DFT results

crystal	symmetry	case	functional	result
AlN (aluminum nitride)	-	complex formed by a vacancy on the N sublattice and C incorporated on the N sublattice, q = +3, S = 1/2, approximate Cs symmetry	PBEsol on HSE06 geometries	N↑ − N↓ summed over all Al atoms 0.11 electrons; N↑ − N↓ summed over all C atoms 0.55 electrons; N↑ − N↓ summed over all N atoms 0.34 electrons
θ-alumina	C2/m	complex formed by a vacancy on the O sublattice and a vacancy on the Al sublattice, q = 0, S = 1/2, Al site (4 O neighbors, d_avg = 1.77 Å) and O site (3 Al neighbors, d_avg = 1.83 Å), near-Cs symmetry	hybrid DFT (HSE06)	N↑ − N↓ summed over all Al atoms -0.01 electrons; N↑ − N↓ summed over all O atoms 1.01 electrons